## IrSn2 (Fm-3m), Al substituting for Sn, 1 in 16
PBEsol results
remark: doubtful
substitutional energy: -0.32 eV

## Cu, substitutional lead (Pb_Cu), 1 in 27
LDA results
remark: doubtful: it includes the strain energy of another functional's geometry
substitutional energy: 1.96 eV

## CeCo2Si2 (I4/mmm), Ba substituting for Ce, 1 in 5
PBEsol results
remark: doubtful
substitutional energy: 2.51 eV

## W2MoGe2Si4 (Cm, monoclinic), gallium substitutional on silicon (Ga_Si) (next to 2 Ge, 3 Mo, 3 Si and 2 W), 1 in 12
PBEsol results
substitutional energy: 0.55 eV